First-principles data

Within DFT-PBEsol, AuGa in Pnma, orthorhombic (remark: without LO-TO splitting) is found to have a highest optical phonon frequency at Γ of 203 cm-1.